Simulation summary

| compound | symmetry | system | theory | remark | result |
|---|---|---|---|---|---|
| ferroelectric orthorhombic HfO2 | - | Zr(Hf)–Ti(Hf) center, charge -2, spin 1, about C1 symmetry, nucleus: Zr with 7 O at 2.03 to 2.35 Å, part of the defect, 3.67 Å from the atom with the most spin | r²SCAN on HSE06 geometries | not checked against measurements; the electron may be partly the host's own | CQ(⁹¹Zr) 18.7 MHz |
| HfZrO4 (hafnium zirconium oxide) | Pc | V(O)–Sr(Hf) center, polar orthorhombic phase, Hf and Zr in alternate (001) planes, charge +1, spin 1/2, on the O site with 2 Hf and 1 Zr at a mean 2.11 Å, about C1 symmetry, nucleus: Zr with 7 O at 2.06 to 2.29 Å, 2.09 Å from the atom with the most spin | DD-PBE0 on HSE06 geometries | this charge is never the stable one | CQ(⁹¹Zr) 28.5 MHz; Voronoi spin population of the atom -0.014 electrons |
| zircon (O4SiZr) | - | V(O)–La(Zr) center, charge 0, spin 1/2, about Cs symmetry, nucleus: Zr with 7 O at 2.06 to 2.26 Å, 3.17 Å from the atom with the most spin | DD-PBE0 on HSE06 geometries | this charge is never the stable one | CQ(⁹¹Zr) -46.3 MHz; Voronoi spin population of the atom 0.048 electrons |
| monoclinic ZrO2 | P21/c | La on Zr's site next to Nb on Zr's site, charge +1, spin 1/2, about C1 symmetry, nucleus: Zr with 7 O at 2.01 to 2.50 Å, 2.21 Å from the atom with the most spin | DD-PBE0 on HSE06 geometries | a lower, rearranged state exists | CQ(⁹¹Zr) -54.5 MHz; Voronoi spin population of the atom -0.015 electrons |